formula, symmetry, case, method, remark, result
electron-impact dissociative attachment of BF2Cl gas forming BF2 and Cl⁻, -, -, B2GP-PLYP-D3(BJ)//ωB97X-D3(BJ), not checked against measurements, thermochemical reaction threshold ΔE(0 K) 1.63 eV
reaction Rh(C2H4)2(Cp)* + H* → Rh(C2H4)2* + CpH* on Rh(211), -, -, optB88-vdW//rev-vdW-DF2, this method puts whole depositions too far uphill; a pose with a barely broken bond is lower, energy of reaction with all species adsorbed separately -1.39 eV
gas-phase DEA reaction AsF2 + e⁻ → AsF⁻ + F, -, -, PBE0-D3(BJ)//ωB97X-D3(BJ), not checked against measurements, thermochemical reaction threshold ΔE(0 K) 3.50 eV
"amorphous Si3N4 with 4.3 NH2 and 4.3 NH per nm², carrying the product of Mo(PhEt)2 → Mo(PhEt)* + PhEt", -, "reaction Mo(PhEt)* + H2 → MoH(PhEt·H)*, simulation cell cross-section 1.16 nm²", HSE06-D3(BJ)//r2SCAN+rVV10, not checked against measurements; a higher saddle may lie on the way; a lower path may exist; its edge-sharing tetrahedra may be unusually reactive; one patch of a glass that a learned potential made; other bonds change too; the precursor's own reaction is doubtful; the reference surface relaxed to a lower form; the slab has a lower form, energy of the transition state with respect to the separated reactants 1.79 eV; largest Ea from a path minimum 2.02 eV
ZrAu4, Pnma, "r2SCAN structure, axes b < a < c", r2SCAN with spin–orbit coupling, -, ballistic conductance per unit area across the (001) plane 0.256 ×10¹⁵ S/m²; ballistic conductance per unit area across the (100) plane 0.308 ×10¹⁵ S/m²; ballistic conductance per unit area across the (010) plane 0.418 ×10¹⁵ S/m²; ballistic conductance per unit area across the (110) plane 0.381 ×10¹⁵ S/m²; ballistic conductance per unit area across the (101) plane 0.303 ×10¹⁵ S/m²; ballistic conductance per unit area across the (011) plane 0.403 ×10¹⁵ S/m²
gas-phase dissociative electron attachment e⁻ + SnMe3(NH2) → SnMe3⁻ + NH2, -, -, PBE0-D3(BJ)//ωB97X-D3(BJ), not checked against measurements, thermochemical reaction threshold ΔE(0 K) 1.71 eV
the gas-phase dissociation SeH(tBu)⁺ → SeH + tBu⁺, -, -, ωB97M-V//ωB97X-D3(BJ), not checked against measurements, ΔE of dissociation at 0 K 0.61 eV
gaseous PCl2(NEt2), -, name: dichloro(diethylamino)phosphine, r2SCAN-D4//ωB97X-D3(BJ), not checked against measurements; the ion is at best metastable, AIE 8.10 eV
m-hafnia, -, "hafnium-site palladium (Pd_Hf), net spin moment: 1 μB for charge -1, 0 μB for charge -2, metastable defect configuration for charge -1", HSE06, -, ΔQ (-1/-2) 5.37 amu^½ Å; largest shift in atomic position between the relaxed -1 and -2 charge states 0.44 Å
"bare CoSi2(111), ending in a Si-Co-Si trilayer", -, "N atom (in C6H18N3Sn; bonded to 2 C and Sn) of reacted Sn(NMe2)4 (split into C6H18N3Sn (on Co and Si) and C2H6N (on Si)), coverage 0.91 per nm²", r2SCAN ΔSCF on r2SCAN+rVV10 geometries, not checked against measurements; other products may be lower, "N 1s core-level shift in the initial-state approximation, referenced to N with 2 C and one Sn as bonded neighbors in gaseous Sn[N(CH3)2]4, with the pre-adsorption work function added 1.94 eV"
oxygen vacancy close to the Si(001)–SiO2 interface in structural model 2, -, "0.3 Å into the amorphous SiO2 from interface 1, total charge +1, reaction: among the atoms of Si-H-Si, a step that breaks Si-H and forms Si-Si and O-H", HISS, one path at one site in one model; a more direct path may be much lower; not checked against measurements, forward reaction barrier 2.84 eV; activation energy of the reverse reaction 1.78 eV
S on a Si site at the Σ5 (210)[001] symmetric tilt grain boundary of CaF2-type NiSi2, -, 1 solute atom per 1.30 nm², RPBE, not checked against measurements, "segregation energy at the most stable site, relative to a substitutional site in bulk NiSi2 (negative = favorable segregation) -0.88 eV"